- amorphous HfO<sub>2</sub> surface with 6.7 OH per nm², after dissociative adsorption Ru(chd)(CO)<sub>3</sub> → Ru(chd)(CO)<sub>2</sub>* + CO, reaction Ru(chd)(CO)2* + H2 → Ru(chd)(CO)2(H2) (which leaves the surface), simulation cell cross-section 1.19 nm²: r2SCAN+rVV10 (remark: one patch of a glass that a learned potential made) Bader charge on the reacting O atom in the transition state -1.34 e, Bader charge on the reacting Ru atom in the transition state 0.76 e